First-principles data

Calculations on Bi_Ti in MgTiTa₂O₈ in C2, No. 5 (1 out of 4) with TM (remark: doubtful: it includes the strain energy of another functional's geometry) yield a ΔE_sub of 7.27 eV.
With r2SCAN, we obtain for a neutral Al-on-P antisite in Al4PAs3 in Pm (32-atom cell) a total magnetization of the cell of 1.996 Bohr magnetons and a max. atomic spin moment ms of 0.168 Bohr magnetons.
Calculations on InGa3 in I4/mmm with v2-sregTM yield a calculated energy band gap of 0.00 eV.
Calculations on the (11-20) surface of Mg2Cd2S3Te in P3m1 (6.3 Å film) with HSE06 yield an ionization potential of 6.04 eV.
With HSE06, we obtain for P_Cd× in LaAgCdP₂ in P3m1, No. 156 (30-atom simulation cell, with respect to the elemental phases) (remark: doubtful: it includes the strain energy of another functional's geometry) an energy of formation of 2.88 eV.
With r2SCAN, we obtain for a free-standing 2D crystal of SnZnTe₂ in P6₃mc, No. 186 (1 ML) (remark: doubtful) an ionization potential of 5.89 eV.
Calculations on Ge substituting for Sb in LiTl2SbCl6 in C2/m (1 in 4) with r2SCAN yield a total magnetization of the cell of 1 Bohr magnetons and a max. atomic spin moment ms of 0.284 Bohr magnetons.
Calculations on Se_Te in A15 Nb₃Te (1 out of 8) with HSE06 yield a ΔE_sub of 0.31 eV.
With EV93, we obtain for the (11-20) facet of FeCoNi₂ in P-3m1, No. 164 (t_film = 7.4 Å) a workfunction of 3.70 eV.
With r2SCAN, we obtain for Mg_As× in Mg₄Rh₇As₆ in Im-3m, No. 229 (34 atoms/cell) an avg. 1NN radial relaxation around the defect (+ outward, − inward) of 0.073 Å and a maximum host-atom displacement of 0.234 Å.
With PET-OMat-S (machine-learned potential), we obtain for Hf4NiAl in P4/mcc (remark: without LO-TO splitting) a top zone-centre optical mode of 430 1/cm.
Calculations on Zr_Cu× in Zr₂CuTe₄ in Fd-3m, No. 227 (28-atom simulation cell, with respect to the elemental phases) with HSE06 (remark: doubtful: it includes the strain energy of another functional's geometry) yield an energy of formation of 1.12 eV.
Calculations on the (1 0 0) facet of Sr₂Zn₃As₂O₂ in I4/mmm, No. 139 (t_film = 8.1 Å) with PBEsol yield an E_vac − E_CBM of 3.35 eV.
Calculations on a (100) film of SrMgAg (about 8 Å thick (on the ordered crystal's own axes), with Au for the outermost Ag) with MGGAC yield a workfunction of 3.53 eV.
Calculations on the (0 0 1) facet of Ti₂Nb₂C₃ in C2/m, No. 12 (t_film = 5.3 Å) with r2SCAN yield a workfunction of 3.51 eV.
Calculations on Bᵢ× in La₂Ir₃CuP₄ in P-4m2, No. 115 (30-atom simulation cell, with respect to the elemental phases) with HSE06 (remark: doubtful: it includes the strain energy of another functional's geometry) yield an energy of formation of 1.67 eV.